DFT results

Calculations on Sn2GeSeTe2 (P3m1) with SCAN yield a hole conductivity effective mass (directional harmonic mean) of 0.110 m_e. Calculations on PbAlGaO4 (lead aluminum gallium oxide) (Cc) with SevenNet-l3i5 (machine-learned potential) yield a bulk modulus of 60 GPa. Calculations on a neutral missing Mo atom (site 3 of 3) in ordered W0.25Mo0.75SSe (Pm) (supercell of 24 atoms) with PBE+D3(BJ) yield an average outward displacement of the defect's nearest neighbors of -0.035 Å and a maximum change in position of a host atom of 0.510 Å. Calculations on a neutral missing Cu atom in Cu-Al compound CuAl4 (Immm) (supercell of 35 atoms) with DFT (PBEsol) yield an average outward displacement of the defect's nearest neighbors of -0.006 Å and a maximum change in position of a host atom of 0.070 Å. With mBJ, we obtain for ordered Cd0.375Mg0.625S0.625Se0.375 (Cm) an electron effective mass of 0.30 m_e. Calculations on a (100)-oriented surface of Li2Sr2CTe (Pmn21) (thickness t = 4.1 Å) with PBE+D3(BJ) yield an ionization potential of 2.02 eV. Calculations on ordered PdSi0.25Ge0.75 (P21/m) with revPBE (remark: doubtful: it includes the strain energy of another functional's geometry) yield an E_form of -0.43 eV per atom. With PBE+D3(BJ), we obtain for a neutral missing Ta atom in 2Ha-tantalum(IV) selenide (24-site supercell, μ_Ta at the Ta-rich limit) a formation enthalpy of 4.06 eV. With DFT (PBE), we obtain for a (001)-oriented surface of B20 manganese silicide (P213) (thickness t = 9.0 Å) a mean nearest-neighbour distance of 2.341 Å, a slab thickness between the outermost nuclei of 7.636 Å and a separation of the closest pair of atoms of 2.301 Å. Calculations on HfZr3Ge4Si4 (C222) with PET-OMat-S (machine-learned potential) yield a G_VRH of 80.45 GPa, a VRH-averaged elastic modulus E of 196.7 GPa, a highest Γ-point phonon frequency of the simulation cell of 319.3 cm⁻¹ and an alloy formation enthalpy from the F222 parent compounds ZrGeSi and HfGeSi of -1.390 meV/atom. In the lab, undoped MgTe (β, wurtzite, P63mc) shows a band gap of 3.49 eV (direct). With DFT (PBEsol), we obtain for neutral O in an interstitial position in wurtzite magnesium telluride (supercell of 36 atoms) a calculated width of the largest electronic gap close to EF of 1.785 eV and a calculated energy gap between occupied and unoccupied states of 1.785 eV. With r2SCAN+rVV10, we obtain for a neutral Sc-on-Ni antisite in half-Heusler ScNiSb (F-43m) (24-atom cell, from the pure elements) (remark: doubtful: it includes the strain energy of another functional's geometry) a formation enthalpy of 4.50 eV. Calculations on a (001)-oriented surface of germanium antimonide (GeSb) (Fm-3m) (thickness t = 11.4 Å) with DFT (PBE) yield a near-Fermi-level density of states (DOS, window half-width ≈ 0.2 eV) of 0.456 states/eV per atom. Calculations on SrCuNiAs2 (I-4m2) with DFT (PBEsol) (remark: without LO-TO splitting) yield a maximum zone-center phonon frequency (no LO-TO splitting) of 228 cm⁻¹. With DFT (PBEsol), we obtain for ordered Cs0.25Na0.25K0.5Cl (Amm2) an electron effective mass of 0.45 m_e. Calculations on Pt at the Pd position in ThCr2Si2-type LaPd2As2 (1 out of 10) with DFT (PBE) yield an a-axis lattice constant of 4.360 Å, a cell parameter along the c axis of 10.50 Å, a mean dopant–neighbour distance over the 4 closest atoms of 2.558 Å and a relative change in volume per atom of 0.234 %.